Computed values

## CsNa₂BiBr₆ in R3
r²SCAN results
E_form: -1.58 eV per atom